Calculated properties

HSE06 gives WCdMg₂O₆ (R3) a calculated minimum direct band gap of 4.39 eV and a calculated Eg^SOC of 4.17 eV.